Simulation summary

Within r²SCAN, CsTlO₂ (R-3m, no. 166) is found to have a formation energy of -1.03 eV atom⁻¹.